First-principles data

When Ba3Pt4Ge4 [Immm] is calculated with DFT (r2SCAN), the bare plasma frequency ωpl is 3.20 eV, the √⟨v_F²⟩ is 4.26 ×10⁵ m/s, the λ × ρ0 is 23.1 ×10⁻¹⁶ Ω m², the plasma frequency along the direction where it is lowest is 2.20 eV, the largest intraband plasma frequency is 3.76 eV and the ρ × λ (best axis) is 16.9 ×10⁻¹⁶ Ω m².